Calculated properties

We ran mBEEF on orthorhombic AsCuS$_{2}$ (Pnma) (remark: doubtful: it includes the strain energy of another functional's geometry) and found that its heat of formation is -0.2 eV/atom.
When orthorhombic sodium tin bromide (Cmc21, No. 36) is calculated with rVV10, the heat of formation is -1.3 eV/atom.
We ran RPA@r2SCAN on trigonal Al$_{2}$S$_{3}$Y (P$\bar{3}$m1) (remark: doubtful: it includes the strain energy of another functional's geometry) and found that its heat of formation is -1.2 eV/atom.
When hexagonal BeKSb (P6$_{3}$/mmc) is calculated with PET-OMat-S (machine-learned potential), the heat of formation is -0.2 eV/atom.
When tetragonal CaNPt (P4$_{2}$/mmc) is calculated with PET-MAD-S 1.6 (machine-learned potential), the heat of formation is -0.8 eV/atom.
When triclinic ordered LiCdBr$_{0.5}$Cl$_{2.5}$ (P1) is calculated with MACE-MPA-0 (machine-learned potential), the heat of formation is -1.4 eV/atom.
We ran r2SCAN+rVV10 on orthorhombic cesium lead bromide (Pnma) (remark: doubtful: it includes the strain energy of another functional's geometry) and found that its heat of formation is -1.7 eV/atom.
When tetragonal Cs$_{2}$NaNbSe$_{4}$ (I$\bar{4}$2m) is calculated with SevenNet-0 (machine-learned potential), the heat of formation is -1.1 eV/atom.
We ran r²SCAN on hexagonal Cd$_{2}$MnS$_{3}$ (P6$_{3}$mc) (remark: not the ground state) and found that its heat of formation is -0.9 eV/atom.
We ran r²SCAN on rhombohedral Ga$_{2}$LiSc (R$\bar{3}$m) and found that its heat of formation is -0.5 eV/atom.
When orthorhombic InP$_{2}$Rb$_{3}$ (Ibam) is calculated with r2SCAN+D4+SOC, the heat of formation is -0.5 eV/atom.
We ran r²SCAN on orthorhombic CHfNTa (Pmma) and found that its heat of formation is -1.1 eV/atom.
We ran r²SCAN on rhombohedral PbSnTe$_{2}$ (R$\bar{3}$m) and found that its heat of formation is -0.4 eV/atom.
We ran PET-OMat-S (machine-learned potential) on Hf3ZrPd2 (P4mm) and found that its heat of formation is -0.5 eV/atom.
When tetragonal B$_{2}$NP (P$\bar{4}$m2) is calculated with PBEsol, the heat of formation is -0.5 eV/atom.
When tetragonal Ag$_{2}$GePSr (I4mm) is calculated with HSE06 (remark: doubtful: it includes the strain energy of another functional's geometry), the heat of formation is -0.4 eV/atom.
We ran BEEF-vdW on BiIn2LaTe6 (Cm) and found that its heat of formation is -0.5 eV/atom.
We ran LDA on trigonal S$_{4}$Se$_{2}$Zr$_{3}$ (P3m1) (remark: doubtful: it includes the strain energy of another functional's geometry) and found that its heat of formation is -1.6 eV/atom.
When cubic H$_{6}$IrKNaRb (F$\bar{4}$3m) is calculated with PET-OMat-S+D3(BJ) (machine-learned potential), the heat of formation is -0.3 eV/atom.
We ran r2SCAN+SOC on rhombohedral Ga$_{7}$NP$_{6}$ (R3m) (remark: doubtful: it includes the strain energy of another functional's geometry) and found that its heat of formation is -0.4 eV/atom.
When Ga2BSb3 (Imm2) is calculated with TPSS (remark: doubtful: it includes the strain energy of another functional's geometry), the heat of formation is 0.1 eV/atom.
When MgYPdAg (F-43m) is calculated with r²SCAN, the heat of formation is -0.5 eV/atom.
We ran r2SCAN+D3(BJ)-ATM on Rb3K3OSe2 (Fmm2) and found that its heat of formation is -1.2 eV/atom.
We ran RPA@r2SCAN on trigonal Al$_{2}$H$_{2}$Sr (P$\bar{3}$m1) (remark: doubtful: it includes the strain energy of another functional's geometry) and found that its heat of formation is -0.4 eV/atom.